Computed values

Within HSE06, Ti2YN3 (I4/mmm, #139) is found to have an average DOS within approximately ±0.2 eV of the Fermi level of 0.282 states/eV per atom.